[DFT-r2SCAN] Mn2TiO6 (C2/m): cell volume per atom = 10.1 Å3/atom